Calculated properties

rhombohedral TlBi₂CuSe₄ (space group R3m, No. 160) was studied in r2SCAN+rVV10, where its calculated electronic band gap equals 0.44 eV.
monoclinic Pb₃(PO₄)₂ (space group C2/c, No. 15) was studied in HSE06 hybrid DFT, where its calculated electronic band gap equals 4.78 eV.